* Ce₃BC₃ (P4/mmm): r²SCAN formation energy -0.43 eV per atom
* CdTeO₃ (Pnma): r²SCAN formation energy -1.22 eV per atom [lab value: CdTeO3 (amorphous): formation enthalpy = -618 kJ/mol, or -1.28 eV/atom]
* NiBi6Br (Cm): r2SCAN+rVV10 formation energy -0.10 eV per atom
* LiIO₄ (I4̄), no spin: r²SCAN formation energy -0.66 eV per atom
* ordered Sn₀.₅Si₀.₅O₂ (Cmmm): HSE06 formation energy -2.08 eV per atom
* TlK₂Cl₃ (P4/mmm): r2SCAN+rVV10 formation energy -1.91 eV per atom
* Bi₃Na₂K (Pmmm): r2SCAN+rVV10 formation energy -0.40 eV per atom
* NaAsS2 (P21/c): r2SCAN+rVV10 formation energy -0.71 eV per atom
* AgC₄N₃ (P1̄): r2SCAN+D4 formation energy 0.50 eV per atom
* ZnTcRe (I4mm): r²SCAN formation energy 0.00 eV per atom
* Tl2BrF (I4/mcm): rev-vdW-DF2 formation energy -1.28 eV per atom
* BiLi₂SbS₄ (Cm): HSE06 formation energy -0.71 eV per atom
* InZn₄Cu₃Pd₂ (R3̄m): r²SCAN formation energy -0.25 eV per atom
* SiH (P21/m): r2SCAN+rVV10 formation energy 0.04 eV per atom
* InTaO3 (R-3): HSE06 formation energy -2.29 eV per atom
* half-Heusler LaPtBi (F-43m): r²SCAN formation energy -1.17 eV per atom
* IrBaLiH₆ (P3m1): PBEsol formation energy -0.55 eV per atom
* Hf2Pb (I4/mmm): PBEsol formation energy -0.04 eV per atom
* NiSi2P3 (Cmc21): r²SCAN formation energy -0.29 eV per atom
* MgSr₃P (Pm3̄m): r²SCAN formation energy -0.58 eV per atom
* LaAs₂O₄I (Amm2): r2SCAN+rVV10 formation energy -1.96 eV per atom
* NaPdH (Cmcm): r²SCAN formation energy -0.21 eV per atom
* RhCuRb₂Br₆ (P3̄m1): r2SCAN+rVV10 formation energy -1.09 eV per atom
* TaHf₂SrS₆ (C2/m): r²SCAN formation energy -1.75 eV per atom